DFT results

Task: estimate the r2SCAN+rVV10 result for NaCl-type GaN with 4.17% Be and 4.17% Sn substitution on the cation sublattice (cell and ions relaxed to zero stress, single Ga44Be2Sn2N48 SQS cell).
Answer: effective coordination number of gallium 5.9, average bond distance of Ga to its bonded neighbors 2.104 Å, effective coordination number of tin 6.0, average bond distance of Sn to its bonded neighbors 2.152 Å, effective coordination number of beryllium 3.0 and average bond distance of Be to its bonded neighbors 1.710 Å

Q: What does r2SCAN+rVV10 give for zinc blende GaN with Zn on 37.5% of the cation sites and Mo on 12.5% of the cation sites (stress-free, one quasi-random Ga24Zn18Mo6N48 cell)?
A: The effective coordination number of gallium is 3.8, the average bond distance of Ga to its bonded neighbors is 1.938 Å, the effective coordination number of zinc is 3.7, the average bond distance of Zn to its bonded neighbors is 2.007 Å, the effective coordination number of molybdenum is 3.9 and the average bond distance of Mo to its bonded neighbors is 1.866 Å.